First-principles data

Compound  Space group  System  Functional  Result
Lu2Sn2O7  Fd-3m  temperature: 300  HSE  lattice thermal conductivity in its best direction at 300 K by the Boltzmann equation in HSE06 2.32 W/(m K); mean lattice thermal conductivity with one isotope of each element at 300 K by the Boltzmann equation in HSE06 2.34 W/(m K); share of the heat-carrying phonons' scattering that is by four-phonon collisions at 300 K by the Boltzmann equation in HSE06 15.8 %; free path beyond which half of the heat is carried at 300 K by the Boltzmann equation in HSE06 25.1 nm; lattice thermal conductivity along a at 300 K by the Boltzmann equation in HSE06 2.32 W/(m K); lattice thermal conductivity along b at 300 K by the Boltzmann equation in HSE06 2.32 W/(m K)
KCdAs  P4/nmm, #129  (001) surface  r2SCAN+rVV10  surface energy 0.2 J/m²
AgTeO₃  P2₁/m, #11  -  r2SCANh  electronic permittivity 4.60; lowest optical vibration at Γ 20 cm⁻¹; highest vibration at Γ, with the longitudinal shift 794 cm⁻¹
Li2US3  C2/m  -  r²SCAN  volume 20 Å³ per atom